Calculated properties

bare TiN(100), surface Ti atom (bonded to 5 N, and to Cl of the adsorbate; 0.1 Å below the adsorbate-free surface's top heavy atom; one of 3 alike) beside reacted SiCl4 (split into Cl3Si (on Ti) and Cl (on Ti)), coverage 0.86 per nm² / r2SCAN on r2SCAN+rVV10 geometries (remark: other products may be lower) / ground-state q_Bader(Ti): 1.87 e / Ti Bader charge (core-hole state, incl. hole charge): 1.49 e / peak-to-peak variation of the initial-state titanium 2p3/2 shift among like atoms: 0.34 eV
bare (001) surface of C54-TiSi2, surface Ti atom (bonded to 8 Si, and to N of the adsorbate; level with the adsorbate-free surface's top heavy atom; one of 2 alike) beside intact adsorbed benzotriazole, coverage 0.64 per nm² / r2SCAN on r2SCAN+rVV10 geometries (remark: the thin slab distorts; the surface is metastable, as it has a lower form) / ground-state q_Bader(Ti): 1.31 e / Ti Bader charge (core-hole state, incl. hole charge): 0.91 e / peak-to-peak variation of the initial-state titanium 2p3/2 shift among like atoms: 0.06 eV
hydroxylated anatase TiO2(001), with 4.7 terminal OH per nm², surface Ti atom (bonded to 6 O; 1.5 Å below the adsorbate-free surface's top heavy atom) beside the adsorbed product of the step O-H* + TiCl4 → O-TiCl3* + HCl, coverage 0.78 per nm² / r2SCAN on r2SCAN+rVV10 geometries (remark: the real surface's full reconstruction is left out; the product may have lower forms) / ground-state q_Bader(Ti): 2.31 e